Crystal; Symmetry; Method; Total magnetic moment per atom [μB per atom]
TiTa2O6; P42/mnm; r2SCAN+U; 0.00